- clean (110) surface of GaAs, Al atom (in C2H6Al; bonded to 2 C, and to 2 As of the surface) of the adsorbed product of the step AlMe3 → AlMe2* + Me*, coverage 0.74 per nm²: r2SCAN+rVV10 (remark: the product may have lower forms) shortest Al–C bond length 1.95 Å, distance from Al to its farthest bonded C neighbor 1.97 Å, shortest adsorbate–surface Al–As distance 2.56 Å, maximum bond length r_max(Al–As_surf) 2.67 Å, height z (z = 0 at the top heavy atom of the adsorbate-free surface) 1.5 Å